transition-state theory on HSE06-D3(BJ)//r2SCAN+rVV10 run on (0001) surface of wurtzite CoO bearing 5.7 bridging OH groups per square nanometre, representing cobalt native oxide, reaction [C6H5N]H* + MoCl5 → [C6H5N]MoCl4* + HCl at a full inhibitor layer of aniline (bound by aniline + OH* → C6H6N* + H2O; 3.6 per nm²), 1.40 nm² surface unit cell, gas-phase pressure of 10 Pa (remark: not checked against measurements; from a constrained structure, not a true saddle; its electronic state is in doubt; the adsorbed precursor is ionized, so this holds only at about one per cell; with estimated vibrations) finished: log10 of the rate constant from the adsorbed state in s⁻¹ at 400 °C = 5.2